DFT results

| Formula | Symmetry | Case | Method | Result |
|---|---|---|---|---|
| La₂GeS | P4/mmm | start: HSE06 | G0W0 from HSE06 with spin-orbit coupling | G0W0 class margin 0.18 eV; E_inv (G0W0, negative for inverted bands) -4.38 eV; lasting inversion energy from one-shot GW 0.00 eV |
| InSn₂Sb | R3m | start: HSE06 | G0W0 from HSE06 with spin-orbit coupling | G0W0 class margin 0.09 eV; E_inv (G0W0, negative for inverted bands) -0.29 eV; lasting inversion energy from one-shot GW -0.09 eV |
| barium digermanide | P3̄m1 | start: HSE06 | G0W0 from HSE06 with spin-orbit coupling | G0W0 class margin 0.40 eV; E_inv (G0W0, negative for inverted bands) -2.05 eV; lasting inversion energy from one-shot GW -0.40 eV |
| Cd8O7Te | Fm-3m | start: HSE06 | G0W0 from HSE06 with spin-orbit coupling | G0W0 class margin 0.43 eV; E_inv (G0W0, negative for inverted bands) -0.65 eV; lasting inversion energy from one-shot GW -0.43 eV |
| SrGa₂Sb₂ | P6₃/mmc | start: HSE06 | G0W0 from HSE06 with spin-orbit coupling | G0W0 class margin 0.52 eV; E_inv (G0W0, negative for inverted bands) 0.52 eV; lasting inversion energy from one-shot GW 0.52 eV |
| Cd₃Sb₂S | P6̄m2 | start: HSE06 | G0W0 from HSE06 with spin-orbit coupling | G0W0 class margin 0.49 eV |
| ZrAsTe | Immm | start: HSE06 | G0W0 from HSE06 with spin-orbit coupling | G0W0 class margin 1.82 eV; E_inv (G0W0, negative for inverted bands) -1.83 eV; lasting inversion energy from one-shot GW -1.82 eV |
| antimony arsenide | Pbam | start: HSE06 | G0W0 from HSE06 with spin-orbit coupling | G0W0 class margin 0.14 eV; E_inv (G0W0, negative for inverted bands) 0.14 eV; lasting inversion energy from one-shot GW 0.14 eV |